At the DFT-r2SCAN level, polar orthorhombic (Pca21) ZrO2 with Zn on 3.12% of the cation sites and compensating vacancies on 1.56% of the O sites (clamped to the polar phase's (001) plane at +2% biaxial strain, in its own lowest orientation, one quasi-random Zr31ZnO63 cell) (remark: not checked against measurements) shows an energy relative to the polar Pca21 film of -13.2 meV per formula unit.